Q: What does M06-SX give for HgRb₂GeSe₄ [I4̄2m] (biaxially strained by -1% in the (100) plane)?
A: The calculated band gap Eg is 2.77 eV.

Q: What does HISS give for Nb₃As [Pm3̄n]?
A: The density of states within about 0.2 eV of the Fermi energy is 0.265 states/eV per atom.

Q: What does PBEsol give for Al₄TaZr [F4̄3m] (remark: without LO-TO splitting)?
A: The highest Γ-point phonon frequency is 524 1/cm.

Task: estimate the HSE06 result for Pd₃Ta [I4/mmm] (using the TaNi₃ cell parameters).
Answer: density of states within about 0.2 eV of the Fermi energy 0.212 states/eV per atom and ⟨vF⟩ 8.086 10⁵ m/s

Task: estimate the EAM (force field) result for FeSi-type AlPt (biaxially strained by +1.6% in the (111) plane) (remark: without LO-TO splitting).
Answer: highest Γ-point phonon frequency 306 1/cm

Q: What does r2SCAN give for NiPtCo₂Mo₂ [P4/mmm] (using the Fe₂Co₂PtNi cell parameters)?
A: The wavenumber of the lowest-lying optical phonon at the Brillouin zone centre (negative if imaginary) is 106.8 1/cm.

Q: What does r2SCAN+D3(BJ) give for magnesium metastannate (MgSnO₃) [C2/m]?
A: The mean clamped-ion dielectric constant is 3.513 and the n_avg (long-wavelength limit, mean over directions) is 1.874.

Task: estimate the r2SCAN result for Sn₂MoHfS₈ [C2/m] (biaxially strained by -0.75% in the (010) plane).
Answer: a 12.52 Å, cell length b 7.458 Å, lattice parameter c 7.034 Å, density 4.647 g/cm³, nearest-neighbor distance averaged over all atoms 2.483 Å and shortest Sn–neighbor distance in the first coordination shell 2.576 Å

Q: What does r2SCAN+SOC give for MoTi₂ [Fmmm]?
A: The cell volume per atom is 16.4 A^3/atom.

Q: What does PBEsol give for NbTaV [Imma]?
A: The bulk modulus B0 is 196 GPa.

Q: What does r2SCAN+D3(BJ)-ATM+SOC give for AcRhH6 [R-3m] (-3% biaxial strain in the (0001) plane, other dimensions held)?
A: The energy difference ΔE with respect to the unstrained lattice is 10.57 meV/atom and the half-trace of the in-plane stress tensor (compression negative) is -6.046 GPa.

Q: What does r2SCAN give for Zn₃LaGe [Cm] (using the LaAu₃Ge cell parameters)?
A: The density of states within about 0.2 eV of the Fermi energy is 0.506 states/eV per atom.

Task: estimate the MACE-MPA-0 (machine-learned potential) result for Au₂SbSn [Pm] (remark: without LO-TO splitting).
Answer: highest Γ-point phonon frequency 116 1/cm

Task: estimate the MACE-MPA-0 (machine-learned potential) result for RbSiH2 [C2].
Answer: wavenumber of the lowest-lying optical phonon at the Brillouin zone centre (negative if imaginary) 56.43 1/cm

Task: estimate the PBEsol result for ZnCd4S2Se3 [Imm2].
Answer: directional harmonic mean hole mass ⟨1/mh*⟩⁻¹ 0.205 m_e

Q: What does LDA give for AlGaB₂P₄ [Pm]?
A: The calculated band gap Eg is 0.45 eV.

Q: What does r2SCAN give for InK₄I₃Br₂ [C2/m]?
A: The density is 3.282 g/cm³, the nearest-neighbor distance averaged over all atoms is 3.359 Å, the a is 15.39 Å, the cell length b is 6.904 Å, the lattice parameter c is 10.90 Å and the β (conventional cell) is 134.8 deg.

Q: What does HSE06 give for Sn₃Cu₄Au [Pmm2]?
A: The cell volume per atom is 18.4 A^3/atom.

Task: estimate the HSE06 result for AlInGa2As3Sb [Amm2].
Answer: cell volume per atom 25.7 A^3/atom

Task: estimate the SevenNet-0 (machine-learned potential) result for VW₂Si₂ [P4/mbm].
Answer: wavenumber of the lowest-lying optical phonon at the Brillouin zone centre (negative if imaginary) -53.03 1/cm

Task: estimate the LDA result for CuCsC₂ [P4/mmm].
Answer: elastic constant C11 29.65 GPa, elastic constant C12 18.61 GPa, elastic constant C13 0.44 GPa, elastic constant C33 321.8 GPa and elastic constant C44 0.21 GPa

Task: estimate the HSE06 result for Zn₂Mg₃S₅ [R3̄m].
Answer: wavenumber of the lowest-lying optical phonon at the Brillouin zone centre (negative if imaginary) 64.98 1/cm

Task: estimate the HSE06 result for GaTaMnC [P3̄m1] (remark: doubtful).
Answer: cell volume per atom 13.3 A^3/atom

Task: estimate the r2SCAN result for VAg₃Te₄ [P4̄3m] (+2% (110) biaxial strain, out-of-plane dimension fixed).
Answer: energy difference ΔE with respect to the unstrained lattice 3.521 meV/atom and half-trace of the in-plane stress tensor (compression negative) 0.825 GPa